{"compound": "Ni6SiAs", "space_group": "P4/mmm", "method": "GGA-PBEsol", "formation energy [eV per atom]": -0.37}
{"compound": "BeCdSi2Bi4", "space_group": "I-4", "method": "r2SCAN+SOC", "remark": "doubtful: it includes the strain energy of another functional's geometry", "formation energy [eV per atom]": 0.31}
{"compound": "AsIn₅Sb₄", "space_group": "I-4m2", "method": "PET-MAD-S 1.6 (machine-learned potential)", "formation energy [eV per atom]": -0.25}
{"compound": "CN₄Ti₂V₃", "space_group": "P-6m2", "method": "LDA", "remark": "doubtful: it includes the strain energy of another functional's geometry", "formation energy [eV per atom]": -1.51}
{"compound": "CSbTi₂", "space_group": "P6₃/mmc", "method": "mBEEF", "formation energy [eV per atom]": -0.77}
{"compound": "Ga₂Pd₂YZn", "space_group": "P-3m1", "method": "WC", "remark": "doubtful: it includes the strain energy of another functional's geometry", "formation energy [eV per atom]": -0.72}
{"compound": "Hf2GeTiO8", "space_group": "Cmmm", "method": "GGA-PBEsol", "formation energy [eV per atom]": -2.99}
{"compound": "CaGa3", "space_group": "Pm-3m", "method": "PET-OMat-S (machine-learned potential)", "formation energy [eV per atom]": -0.30}
{"compound": "C₈Mo₂Ti₃Zr₃", "space_group": "P3m1", "method": "r²SCAN", "formation energy [eV per atom]": -0.19}
{"compound": "Br₆SrTh", "space_group": "C2/m", "method": "r2SCAN+D3(BJ)", "formation energy [eV per atom]": -2.32}
{"compound": "LiSr2CuSb2", "space_group": "P-6m2", "method": "r²SCAN", "formation energy [eV per atom]": -0.97}
{"compound": "HfNbSn", "space_group": "I4mm", "method": "r2SCAN+SOC", "formation energy [eV per atom]": -0.25}
{"compound": "Co₄Cu₄MnNiPt₂", "space_group": "I4/mmm", "method": "MACE-MPA-0 (machine-learned potential)", "formation energy [eV per atom]": 0.05}
{"compound": "Ba₂S₃Sr", "space_group": "Immm", "method": "r²SCAN", "formation energy [eV per atom]": -2.44}
{"compound": "β-copper(I) tetraiodomercurate(II)", "space_group": "I-42m", "method": "r²SCAN", "formation energy [eV per atom]": -0.41}
{"compound": "GaHfZnZr", "space_group": "I-4m2", "method": "r2SCAN+SOC", "remark": "doubtful: it includes the strain energy of another functional's geometry", "formation energy [eV per atom]": -0.39}